Computed values

Q: What does HSE06 give for As on the Si site adjacent to Cl on the C site (As_Si–Cl_C) in 4H-SiC (4H polytype, charge +1, spin 1/2, on the hexagonal site of C and the hexagonal site of Si, about Cs symmetry, nucleus: C with 4 Si at 1.83 to 1.90 Å, 1.83 Å from the atom with the most spin)?
A: The principal ¹³C hyperfine value (smallest in size) is 26.6 MHz, the principal ¹³C hyperfine value (middle in size) is 26.8 MHz, the principal ¹³C hyperfine value (largest in size) is 30.9 MHz and the core-polarization part of the isotropic ¹³C hyperfine coupling is 0.48 MHz.

Q: What does HSE06 give for a substitutional Ag atom (Ag_C) in C (space group Fd-3m) (charge -1, spin 1, about C3v symmetry, nucleus: C with 4 C at 1.51 to 1.55 Å, 3.98 Å from the atom with the most spin, mean of 3 alike)?
A: The principal ¹³C hyperfine value (smallest in size) is 10.8 MHz, the principal ¹³C hyperfine value (middle in size) is 11.0 MHz, the principal ¹³C hyperfine value (largest in size) is 15.1 MHz and the core-polarization part of the isotropic ¹³C hyperfine coupling is -1.15 MHz.